Calculated properties

Compound, Symmetry, System, Method, Work function [eV]
TiB4, C2/m, (001) surface, r2SCAN, 4.9
Rh5Pd3Sn2, R-3m, (0001) surface, r2SCAN, 4.7
ScNb2O6, P21/c, (010) surface, r2SCAN, 4.4
Fe6Ni16Si7, Fm-3m, (100) surface, r2SCAN, 4.9